[B3LYP-D4/C-PCM] wet-etch reaction in which liquid water breaks the Si-Si bond of silicon modeled as a SiH2(OH)-SiF3 cluster, model with 3 extra explicit waters, reacting associatively in pure water (remark: this method missed its lab check): ΔG at 25 °C from the lower to the upper of the two points defining the ωB97M-V barrier = 50.2 kJ/mol
[B3LYP-D4/C-PCM] aqueous cleavage of the Si-O bond of Si(OSi(OH)3)2F-OSi(OH)3 (a cluster model of SiO2) by HF, extra explicit waters: 3, etchant: 1 M, mechanism: associative (remark: this method missed its lab check): ΔG at 25 °C from the lower to the upper of the two points defining the ωB97M-V barrier = 42.8 kJ/mol
[B3LYP-D4/C-PCM] the aqueous cleavage of the Ge-O bond of Ge(OH)3-OH by F⁻, 3 further explicit waters, etchant at 1 mol/L, associative path (remark: this method missed its lab check): ΔG at 25 °C from the lower to the upper of the two points defining the ωB97M-V barrier = 66.2 kJ/mol
[B3LYP-D4/C-PCM] the aqueous cleavage of the Zr-O bond of Zr(OH)3-OSi(OH)3 (a cluster model of a silicate of Zr) by acid hydrolysis with H3O⁺, 3 further explicit waters, etchant at 1 mol/L, hydrolysis (remark: this method missed its lab check; the metal has fewer neighbors than in many solids, so may react far more easily than its film; the metal may hold too few waters; ωB97M-V's barriers on metals are below measured ones; forms with a further bridge, which can be much lower, were left out): ΔG at 25 °C from the lower to the upper of the two points defining the ωB97M-V barrier = 60.7 kJ/mol
[B3LYP-D4/C-PCM] Si(GeH3)(OH)2-GeH3 + H2SO5 reaction in water (Si–Ge bond oxidation, cluster model of SiGe), extra explicit H2O: 3, etchant: 1 M and preassociated, oxidation: single-step (remark: this method missed its lab check; a structure keeps a stray imaginary mode; ωB97M-V's barriers for Ge and SiGe are far above those from measured etch rates): ΔG at 25 °C from the lower to the upper of the two points defining the ωB97M-V barrier = 76.0 kJ/mol
[B3LYP-D4/C-PCM] Ge–Ge bond scission by HF2⁻ in water for the germanium model cluster Ge(GeH3)(OH)2–GeH3, extra explicit waters: 3, etchant: 1 M, mechanism: associative (remark: this method missed its lab check; a lower path may exist; ωB97M-V's barriers for Ge and SiGe are far above those from measured etch rates): ΔG at 25 °C from the lower to the upper of the two points defining the ωB97M-V barrier = 150.7 kJ/mol
[B3LYP-D4/C-PCM] aqueous Ga-O scission with HCl as the etching species (Ga(OH)2(H2O)-OGa(OH)2(H2O) cluster for Ga2O3), 3 more waters included explicitly, 1 mol dm⁻³ etchant with its components already associated, metal first takes up the new ligand (remark: this method missed its lab check; the metal has fewer neighbors than in many solids, so may react far more easily than its film; the metal may hold too few waters; ωB97M-V's barriers on metals are below measured ones; forms with a further bridge, which can be much lower, were left out): ΔG at 25 °C from the lower to the upper of the two points defining the ωB97M-V barrier = 35.4 kJ/mol
[B3LYP-D4/C-PCM] aqueous cleavage of the Si-Si bond of Si(SiH3)(CH3)(OH)-SiH3 (a cluster model of silicon with carbon) by HF, extra explicit waters: 3, etchant: 1 M, mechanism: associative (remark: this method missed its lab check): ΔG at 25 °C from the lower to the upper of the two points defining the ωB97M-V barrier = 102.0 kJ/mol
[B3LYP-D4/C-PCM] silicon nitride wet-etch step in which aqueous H3O⁺ breaks the Si-N bond of the model cluster Si(OH)3-NH2 by acid hydrolysis, 1 further explicit water, etchant at 1 mol/L, associative path (remark: this method missed its lab check; with so few waters the separated reactants lie too high, so the etchant seems too reactive; ωB97M-V's Si-N barriers are far below those from measured etch rates): ΔG at 25 °C from the lower to the upper of the two points defining the ωB97M-V barrier = 29.0 kJ/mol
[B3LYP-D4/C-PCM] aqueous cleavage of the Si-Si bond of Si(OH)-Si under the dimer of a nine-atom cage cut from Si(100) and capped with H (a cluster model of silicon) by F⁻, extra explicit waters: 3, etchant: 1 M, mechanism: associative (remark: this method missed its lab check): ΔG at 25 °C from the lower to the upper of the two points defining the ωB97M-V barrier = 55.1 kJ/mol
[B3LYP-D4/C-PCM] wet-etch reaction in which aqueous H3O⁺ hydrolyzes the Si-O bond of SiF3-OPO(OH)2 (a molecular model of phosphosilicate glass), extra explicit waters: 3, etchant: 1 M, mechanism: associative (remark: this method missed its lab check; probably too high, as the hydronium must stay beside the bond): ΔG at 25 °C from the lower to the upper of the two points defining the ωB97M-V barrier = 25.5 kJ/mol
[B3LYP-D4/C-PCM] Ga-As bond oxidation by H2O2 + H3O⁺ (aqueous, Ga(OH)2(H2O)-AsH2 cluster as a model for GaAs), stepwise oxidation mechanism, with 3 additional explicit waters, etchant as a preformed complex at 1 M (remark: this method missed its lab check; B3LYP-D4 and ωB97M-V disagree, so the saddle may be misplaced; the metal has fewer neighbors than in many solids, so may react far more easily than its film; the metal may hold too few waters; ωB97M-V's barriers on metals are below measured ones): ΔG at 25 °C from the lower to the upper of the two points defining the ωB97M-V barrier = 87.4 kJ/mol
[B3LYP-D4/C-PCM] Si-O bond breaking by acid hydrolysis (H3O⁺, aqueous) in the Si(OSiH3)2(CH3)-OSiH3 cluster model of a low-dielectric-constant organosilicate, extra explicit waters: 3, etchant: 1 M, mechanism: associative (remark: this method missed its lab check; probably too high, as the hydronium must stay beside the bond): ΔG at 25 °C from the lower to the upper of the two points defining the ωB97M-V barrier = 104.1 kJ/mol
[B3LYP-D4/C-PCM] aqueous cleavage of the Ge-F bond of [GeF5-F]²⁻ by water (helped by HF), 3 extra explicit H2O, [etchant] = 1 M, dissociative mechanism (remark: this method missed its lab check; continuum solvation is poor at so high a charge): ΔG at 25 °C from the lower to the upper of the two points defining the ωB97M-V barrier = 87.9 kJ/mol
[B3LYP-D4/C-PCM] oxidation of the Ge–Ge bond in the germanium cluster model GeH2(OH)–GeH3 by HO2⁻ in aqueous solution, one-step oxidation pathway at c_etchant = 1 M, model with 3 additional explicit H₂O (remark: this method missed its lab check; ωB97M-V's barriers for Ge and SiGe are far above those from measured etch rates): ΔG at 25 °C from the lower to the upper of the two points defining the ωB97M-V barrier = 75.9 kJ/mol
[B3LYP-D4/C-PCM] hydrolysis of the Si–N bond in the SiCN cluster model Si(NH2)3-N(CH3)2 by H2O in aqueous solution, model with 3 extra explicit waters, reacting associatively in pure water (remark: this method missed its lab check; ωB97M-V's Si-N barriers are far below those from measured etch rates): ΔG at 25 °C from the lower to the upper of the two points defining the ωB97M-V barrier = 54.2 kJ/mol